With rev-vdW-DF2, we obtain for Si2Cl6 adsorbed on Ni/Si-terminated NiSi(111) precovered with 1.3 iPr-amd per nm² (1.54 nm² cell, iPr-amd: N,N'-diisopropylacetamidinate) a longest Cl-Si bond length within the adsorbate of 2.06 Å and a Si-Si bond length within the adsorbate of 2.34 Å.